Calculated properties

[r2SCAN] amorphous InGaZnO4 with a low mass density of 4.75 g cm⁻³, O atom (bonded to 1 In and 2 Ga; 3.92 Å from the defect) at an O vacancy holding one H (charge -1; as H on metal; the missing O was bonded to 2 In and 1 Zn; nearest metals In at 1.4 Å, In at 2.4 Å, Zn at 2.6 Å, Ga at 3.1 Å and In at 3.7 Å) (remark: such values missed their lab check; a learned potential made the glass; metals trap two of the electrons, and in HSE06 such forms are almost never as stable as charge +1): C_Q(¹⁷O) = 5.47 MHz, electric-field-gradient (EFG) asymmetry η = 0.56